Computed values

Task: estimate the r2SCAN result for Cs3PdH7 (space group P4/mbm).
Answer: splitting of the top two valence bands 0.71 eV

Task: estimate the r2SCAN result for CsTlCrO₄ (space group P2₁/m).
Answer: splitting of the top two valence bands 0.52 eV

Task: estimate the r2SCAN result for LiPmGeO₄ (space group Pbcn).
Answer: splitting of the top two valence bands 0.00 eV

Q: What does r2SCAN+rVV10 give for ZnRe₂O₈ (space group P3̄m1)?
A: The splitting of the top two valence bands is 0.00 eV.

Task: estimate the r2SCAN result for dzharkenite (FeSe₂).
Answer: splitting of the top two valence bands 0.00 eV

Task: estimate the r2SCAN+rVV10 result for ε-GaTe.
Answer: splitting of the top two valence bands 0.99 eV

Q: What does r2SCAN+rVV10 give for Rb₂Li₄BiSb (space group Pmm2)?
A: The splitting of the top two valence bands is 0.45 eV.

Q: What does r2SCAN+rVV10 give for Rb₄AuHCl₂ (space group P2/m)?
A: The splitting of the top two valence bands is 0.71 eV.

Task: estimate the r2SCAN+rVV10 result for Cs₃KCd₂Cl₈ (space group P3̄m1).
Answer: splitting of the top two valence bands 0.00 eV

Q: What does r2SCAN+rVV10 give for MgCdGeCl₆ (space group P4₂nm)?
A: The splitting of the top two valence bands is 0.00 eV.

Q: What does r2SCAN give for LaMoN₃ (space group Ama2)?
A: The splitting of the top two valence bands is 0.35 eV.

Q: What does r2SCAN give for YAuOTe (space group P4/nmm)?
A: The splitting of the top two valence bands is 0.00 eV.

Task: estimate the r2SCAN result for YCuS₂ (space group P3m1).
Answer: splitting of the top two valence bands 0.00 eV

Task: estimate the r2SCAN result for RbMgPO4 (space group Pna21).
Answer: splitting of the top two valence bands 0.00 eV

Q: What does r2SCAN give for Pm₂UO₆ (space group Immm)?
A: The splitting of the top two valence bands is 0.31 eV.

Q: What does r2SCAN+rVV10 give for TlPaCl₆ (space group C2/m)?
A: The splitting of the top two valence bands is 0.48 eV.

Q: What does r2SCAN give for Sr3MoO6 (space group R-3)?
A: The splitting of the top two valence bands is 0.00 eV.

Task: estimate the r2SCAN result for Mg2ZnBN3 (space group P63/mmc).
Answer: splitting of the top two valence bands 0.00 eV

Task: estimate the r2SCAN result for BeP₂ (space group P2₁/c).
Answer: splitting of the top two valence bands 0.00 eV

Q: What does r2SCAN give for BaGa₂O₃S (space group Imm2)?
A: The splitting of the top two valence bands is 0.11 eV.

Q: What does r2SCAN give for BiCuGe₂O₆ (space group C2/c)?
A: The splitting of the top two valence bands is 0.00 eV.

Task: estimate the r2SCAN+rVV10 result for NaTl₂PaS₄ (space group P2/m).
Answer: splitting of the top two valence bands 0.71 eV

Q: What does r2SCAN give for Cd(SO₂)₂(AsF₆)₂ (space group Fdd2)?
A: The splitting of the top two valence bands is 0.00 eV.

Q: What does r2SCAN give for Ba₃Ga₃N₅ (space group P1̄)?
A: The splitting of the top two valence bands is 0.05 eV.